Simulation summary

Calculations on a Hf atom (in Br3Hf; bonded to 3 Br, and to 3 O of the surface) of the adsorbed product of the step O-H* + HfBr4 → O-HfBr3* + HBr on hydroxylated monoclinic HfO2(-111), with 2.3 terminal OH and 2.3 bridging OH per nm² (coverage 0.76 per nm²) with r²SCAN ΔSCF on r²SCAN+rVV10 geometries (remark: its lab check passed, but had no case like this; its calibration, in a metal, may not carry over; the product may have lower forms; less sure for a transition metal in a compound) yield a BE(Hf 4f7/2) relative to E_vac of the surface prior to adsorption (single-line experimental calibration) of 21.84 eV.